Computed values

Formula; Space group; System; Theory; Remark; Result
TiN; Fm-3m; free-standing 0.59 nm diameter [100] nanowire, 12 atoms per repeat, as Ti6N6, 300 K, current along the wire; PBEsol on rescaled r2SCAN geometries; not checked against measurements; "ballistic conductance (Fermi level shifted by -0.2 eV) 4.21 G₀; ballistic conductance (Fermi level shifted by -0.1 eV) 4.93 G₀; ballistic conductance (Fermi level shifted by +0.1 eV) 4.56 G₀; ballistic conductance (Fermi level shifted by +0.2 eV) 3.70 G₀"
Cu (copper); Fm-3m, No. 225; freestanding [111]-oriented nanowire, 0.99 nm in diameter,, 42 atoms per unit cell, T = 300 K, transport along the wire axis; PBEsol on rescaled r2SCAN geometries; not checked against measurements; "ballistic conductance 8.35 G₀; ballistic conductance per cross-sectional area 0.840 ×10¹⁵ S/m²; ratio to the bulk's ballistic conductance per area 0.747; ratio to the bulk's conductivity (at the same constant relaxation time) 0.531"
RhSi (rhodium monosilicide); Pnma, No. 62; freestanding [010]-oriented nanowire, 0.58 nm in diameter,, longitudinal transport at 300 K, one 6-atom Rh3Si3 unit per period; PBEsol + non-self-consistent spin-orbit coupling on rescaled r2SCAN geometries; not checked against measurements; "ballistic conductance 1.99 G₀; ballistic conductance per cross-sectional area 0.586 ×10¹⁵ S/m²; ratio to the bulk's ballistic conductance per area 1.56; ratio to the bulk's conductivity (at the same constant relaxation time) 1.02"
TaN (tantalum(III) nitride); P-6m2, No. 187; freestanding [0001]-oriented nanowire, 1.07 nm in diameter,, longitudinal transport at 300 K, one 24-atom Ta12N12 unit per period; r2SCAN; "not checked against measurements; magnetic here, unlike the bulk, perhaps spuriously; functionals differ widely on its moments"; "ballistic conductance 5.61 G₀; ballistic conductance per cross-sectional area 0.485 ×10¹⁵ S/m²; ratio to the bulk's ballistic conductance per area 20.5; ratio to the bulk's conductivity (at the same constant relaxation time) 25.4; share of the ballistic conductance in the better-conducting spin channel 50 %"
NiSi (nickel monosilicide); Pnma, No. 62; freestanding [001]-oriented nanowire, 0.47 nm in diameter,, longitudinal transport at 300 K, one 8-atom Ni4Si4 unit per period; RPBE on rescaled r2SCAN geometries; not checked against measurements; "ballistic conductance (Fermi level shifted by -0.2 eV) 1.55 G₀; ballistic conductance (Fermi level shifted by -0.1 eV) 2.09 G₀; ballistic conductance (Fermi level shifted by +0.1 eV) 2.26 G₀; ballistic conductance (Fermi level shifted by +0.2 eV) 1.90 G₀"
RhAl (rhodium aluminide); Pm-3m, No. 221; freestanding [100]-oriented nanowire, 0.82 nm in diameter,, longitudinal transport at 300 K, one 12-atom Al6Rh6 unit per period; r2SCAN; not checked against measurements; "ballistic conductance (Fermi level shifted by -0.2 eV) 5.95 G₀; ballistic conductance (Fermi level shifted by -0.1 eV) 6.02 G₀; ballistic conductance (Fermi level shifted by +0.1 eV) 6.00 G₀; ballistic conductance (Fermi level shifted by +0.2 eV) 5.50 G₀"
TiSi (titanium monosilicide); Pnma, No. 62; freestanding [100]-oriented nanowire, 0.59 nm in diameter,, longitudinal transport at 300 K, one 12-atom Ti6Si6 unit per period; r2SCAN; "not checked against measurements; partly reconstructed from the ideal cut; magnetic here, unlike the bulk, perhaps spuriously"; "ballistic conductance (Fermi level shifted by -0.2 eV) 0.625 G₀; ballistic conductance (Fermi level shifted by -0.1 eV) 0.0611 G₀; ballistic conductance (Fermi level shifted by +0.1 eV) 0.0330 G₀; ballistic conductance (Fermi level shifted by +0.2 eV) 0.563 G₀"
CoAl (cobalt monoaluminide); Pm-3m, No. 221; freestanding [100]-oriented nanowire, 0.55 nm in diameter,, longitudinal transport at 300 K, one 6-atom Al3Co3 unit per period; PBEsol; "not checked against measurements; its moments gain little, and may vanish with more k-points"; "ballistic conductance 3.21 G₀; ballistic conductance per cross-sectional area 1.04 ×10¹⁵ S/m²; ratio to the bulk's ballistic conductance per area 2.14; ratio to the bulk's conductivity (at the same constant relaxation time) 1.66; share of the ballistic conductance in the majority spin channel 48 %"
Ta (elemental tantalum); Im-3m, No. 229; freestanding [100]-oriented nanowire, 1.52 nm in diameter,, 33 atoms per unit cell, T = 300 K, transport along the wire axis; PBEsol on rescaled r2SCAN geometries; "not checked against measurements; a slightly lower magnetic state may exist"; "ballistic conductance 26.6 G₀; ballistic conductance per cross-sectional area 1.16 ×10¹⁵ S/m²; ratio to the bulk's ballistic conductance per area 0.628; ratio to the bulk's conductivity (at the same constant relaxation time) 0.405"
TiSi2 (titanium disilicide); Fddd, No. 70; freestanding [010]-oriented nanowire, 1.32 nm in diameter,, a < b < c setting, 81 atoms per wire unit cell, composition Ti27Si54, T = 300 K, transport along the wire axis; r2SCAN; "not checked against measurements; partly reconstructed from the ideal cut; the k-mesh may miscount a channel"; "ballistic conductance (Fermi level shifted by -0.2 eV) 4.10 G₀; ballistic conductance (Fermi level shifted by -0.1 eV) 4.04 G₀; ballistic conductance (Fermi level shifted by +0.1 eV) 5.76 G₀; ballistic conductance (Fermi level shifted by +0.2 eV) 5.77 G₀"
NbSi2; P6222; free-standing 0.84 nm diameter [2-1-10] nanowire, 18 atoms per repeat, as Nb6Si12, 300 K, current along the wire; PBEsol + non-self-consistent spin-orbit coupling on rescaled r2SCAN geometries; "not checked against measurements; partly reconstructed from the ideal cut"; "ballistic conductance 3.38 G₀; ballistic conductance per cross-sectional area 0.481 ×10¹⁵ S/m²; ratio to the bulk's ballistic conductance per area 1.33; ratio to the bulk's conductivity (at the same constant relaxation time) 1.39"
Ir (iridium); Fm-3m, No. 225; freestanding [100]-oriented nanowire, 0.43 nm in diameter,, 4 atoms per unit cell, T = 300 K, transport along the wire axis; RPBE on rescaled r2SCAN geometries; not checked against measurements; "ballistic conductance 2.78 G₀; ballistic conductance per cross-sectional area 1.42 ×10¹⁵ S/m²; ratio to the bulk's ballistic conductance per area 0.709; ratio to the bulk's conductivity (at the same constant relaxation time) 0.328; share of the ballistic conductance in the majority spin channel 36 %"
PtAl; P2_13, No. 198; freestanding [111]-oriented nanowire, 1.46 nm in diameter,, longitudinal transport at 300 K, one 98-atom Al49Pt49 unit per period; PBEsol on rescaled r2SCAN geometries; "not checked against measurements; the k-mesh may miscount a channel"; "ballistic conductance 6.73 G₀; ballistic conductance per cross-sectional area 0.311 ×10¹⁵ S/m²; ratio to the bulk's ballistic conductance per area 1.49; ratio to the bulk's conductivity (at the same constant relaxation time) 0.788"
ZrN (zirconium(III) nitride); Fm-3m, No. 225; freestanding [110]-oriented nanowire, 0.81 nm in diameter,, longitudinal transport at 300 K, one 14-atom Zr7N7 unit per period; r2SCAN; "not checked against measurements; magnetic here, unlike the bulk, perhaps spuriously; a lower magnetic state may have been missed"; "ballistic conductance 1.92 G₀; ballistic conductance per cross-sectional area 0.287 ×10¹⁵ S/m²; ratio to the bulk's ballistic conductance per area 0.254; ratio to the bulk's conductivity (at the same constant relaxation time) 0.103; share of the ballistic conductance in the majority spin channel 49 %"
Ni2Si; Pnma; free-standing 0.64 nm diameter [001] nanowire, 21 atoms per repeat, as Ni14Si7, 300 K, current along the wire; RPBE on rescaled r2SCAN geometries; "not checked against measurements; very sensitive to the Fermi level"; "ballistic conductance (Fermi level shifted by -0.2 eV) 3.62 G₀; ballistic conductance (Fermi level shifted by -0.1 eV) 3.16 G₀; ballistic conductance (Fermi level shifted by +0.1 eV) 3.44 G₀; ballistic conductance (Fermi level shifted by +0.2 eV) 2.74 G₀"
Os (osmium); P6_3/mmc, No. 194; freestanding [2-1-10]-oriented nanowire, 1.53 nm in diameter,, 36 atoms per unit cell, T = 300 K, transport along the wire axis; PBEsol + non-self-consistent spin-orbit coupling on rescaled r2SCAN geometries; not checked against measurements; "ballistic conductance (Fermi level shifted by -0.2 eV) 30.5 G₀; ballistic conductance (Fermi level shifted by -0.1 eV) 31.6 G₀; ballistic conductance (Fermi level shifted by +0.1 eV) 29.6 G₀; ballistic conductance (Fermi level shifted by +0.2 eV) 27.7 G₀"